{"compound": "Ca2PdPtSn4", "space_group": "Amm2, #38", "method": "r2SCAN meta-GGA", "states at the Fermi level per eV per atom of its element (Ca 3d)": 0.24, "states at the Fermi level per eV per atom of its element (Pd 4d)": 0.17, "states at the Fermi level per eV per atom of its element (Pt 5d)": 0.17, "states at the Fermi level per eV per atom of its element (Sn 5s)": 0.073, "states at the Fermi level per eV per atom of its element (Sn 5p)": 0.28}
{"compound": "Y4As3Te", "space_group": "P63/mmc", "method": "r2SCAN+rVV10", "field gradient Vzz (Te) [×10²¹ V/m²]": 3.34, "field gradient's asymmetry (Te)": 0.00}
{"compound": "Ba2AlS4", "space_group": "P21/m", "method": "r2SCAN+rVV10", "elastic constant (C46) [GPa]": -2.5}
{"compound": "TlAlSi3O8", "space_group": "P-1", "method": "r2SCAN meta-GGA", "formation energy [eV/atom]": -2.87}